Computed values

[r²SCAN + Kubo-Greenwood on PBEsol geometries] Ru (space group P63/mmc), copper atoms randomly occupying ruthenium lattice sites, 3.1 defects per 100 lattice sites, static lattice, directionally averaged: residual resistivity ρ0 = 13.2 μΩ·cm, ρ_res/c (c = defect concentration) = 4.2 μΩ cm per % of sites
[PBEsol + Kubo-Greenwood] Cu (space group Fm-3m), platinum atoms randomly occupying copper lattice sites, 12.0 defects per 100 lattice sites, static lattice, directionally averaged (remark: spin-orbit coupling, which is left out, would probably raise it): residual resistivity ρ0 = 17.2 μΩ·cm, ρ_res/c (c = defect concentration) = 1.4 μΩ cm per % of sites
[r²SCAN + Kubo-Greenwood on PBEsol geometries] W (space group Im-3m), titanium atoms randomly occupying tungsten lattice sites, 6.0 defects per 100 lattice sites, static lattice, directionally averaged (remark: the extrapolation to zero broadening is over 20% unsure; spin-orbit coupling, which is left out, would probably raise it): residual resistivity ρ0 = 7.2 μΩ·cm, ρ_res/c (c = defect concentration) = 1.2 μΩ cm per % of sites
[r²SCAN + Kubo-Greenwood on PBEsol geometries] CoSi (space group P213), randomly placed interstitial C atoms, 6.2 per 100 lattice sites, begun with parallel moments, atoms at rest, averaged over directions, two spin channels in parallel (remark: not checked against measurements; spin mixing could raise it; unreliable and perhaps mostly an artifact, as the method gives even the perfect crystal a sizable resistivity; the host has few or slow carriers, so it may be off severalfold; the interstitials may not be on their most stable site; another site could change it twofold or more; a cell changed shape, which a film might not allow; not fully relaxed; this functional tends to overestimate metals' moments): residual resistivity ρ0 = 405 μΩ·cm, ρ_res/c (c = defect concentration) = 65 μΩ cm per % of sites
[PBEsol + Kubo-Greenwood] CoSi2 (space group Fm-3m), aluminum atoms randomly occupying silicon lattice sites, Si-site fraction 9%, overall site fraction 5.8/100, no phonons, direction-averaged (remark: the extrapolation to zero broadening is over 20% unsure): residual resistivity ρ0 = 8.0 μΩ·cm, ρ_res/c (c = defect concentration) = 1.4 μΩ cm per % of sites
[PBEsol + Kubo-Greenwood] TiSi2 (space group Fddd), tantalum atoms randomly occupying titanium lattice sites, Ti-site fraction 19%, overall site fraction 6.2/100, no phonons, direction-averaged (remark: the extrapolation to zero broadening is over 20% unsure; may be somewhat high, as the method gives the perfect crystal a resistivity too): residual resistivity ρ0 = 7.6 μΩ·cm, ρ_res/c (c = defect concentration) = 1.2 μΩ cm per % of sites
[PBEsol + Kubo-Greenwood] Ta (space group Im-3m), gallium atoms randomly occupying tantalum lattice sites, 12.0 defects per 100 lattice sites, static lattice, directionally averaged: residual resistivity ρ0 = 61.9 μΩ·cm, ρ_res/c (c = defect concentration) = 5.2 μΩ cm per % of sites
[LDA + Kubo-Greenwood on PBEsol geometries] amorphous Ru50Mo50, melt-quenched, atoms at rest (remark: the same calculation in r2SCAN missed its lab check on glasses; a learned potential made the glass): residual resistivity ρ0 = 100 μΩ·cm
[PBEsol + Kubo-Greenwood] Al3Y (space group P63/mmc), aluminum atoms randomly occupying yttrium lattice sites, Y-site fraction 25%, overall site fraction 6.2/100, no phonons, direction-averaged (remark: over 15% unsure, as the sampled cells differ): residual resistivity ρ0 = 56.6 μΩ·cm, ρ_res/c (c = defect concentration) = 9.1 μΩ cm per % of sites
[LDA + Kubo-Greenwood on PBEsol geometries] Mo3Si (space group Pm-3n), chlorine atoms randomly occupying molybdenum lattice sites, Mo-site fraction 8%, overall site fraction 6.2/100, no phonons, direction-averaged (remark: many defects may have changed form on relaxing): residual resistivity ρ0 = 86.2 μΩ·cm, ρ_res/c (c = defect concentration) = 14 μΩ cm per % of sites
[PBEsol + Kubo-Greenwood] CuAl2 (space group I4/mcm), randomly placed Cl atoms on Al sites, 6.2 per 100 lattice sites, or 9% of the Al sites, atoms at rest, averaged over directions (remark: the lattice partly rebuilt itself on relaxing): residual resistivity ρ0 = 61.7 μΩ·cm, ρ_res/c (c = defect concentration) = 10 μΩ cm per % of sites
[LDA + Kubo-Greenwood on PBEsol geometries] NiSi2 (space group Fm-3m), randomly placed Al atoms on Si sites, 5.8 per 100 lattice sites, or 9% of the Si sites, atoms at rest, averaged over directions (remark: the extrapolation to zero broadening is over 20% unsure): residual resistivity ρ0 = 8.4 μΩ·cm, ρ_res/c (c = defect concentration) = 1.4 μΩ cm per % of sites
[LDA + Kubo-Greenwood on PBEsol geometries] CoAl (space group Pm-3m), randomly placed interstitial C atoms, 6.1 per 100 lattice sites, begun with parallel moments, atoms at rest, averaged over directions, two spin channels in parallel (remark: not checked against measurements; spin mixing could raise it; functionals differ widely on it; not fully relaxed): residual resistivity ρ0 = 129 μΩ·cm, ρ_res/c (c = defect concentration) = 21 μΩ cm per % of sites
[r²SCAN + Kubo-Greenwood on PBEsol geometries] amorphous Ta45Ti30N25, melt-quenched, atoms at rest (remark: this method missed its lab check on glasses; a learned potential made the glass): residual resistivity ρ0 = 194 μΩ·cm
[r²SCAN + Kubo-Greenwood on PBEsol geometries] Ti36Si24C40 in the amorphous state, simulated melt quench, clamped nuclei (remark: this method missed its lab check on glasses; glasses richer in Si come out far too low; some light atoms bonded to each other; not fully relaxed; a learned potential made the glass): residual resistivity ρ0 = 243 μΩ·cm
[r²SCAN + Kubo-Greenwood on PBEsol geometries] amorphous Mo36Si54C10, melt-quenched, atoms at rest (remark: this method missed its lab check on glasses; glasses richer in Si come out far too low; some light atoms bonded to each other; a learned potential made the glass): residual resistivity ρ0 = 300 μΩ·cm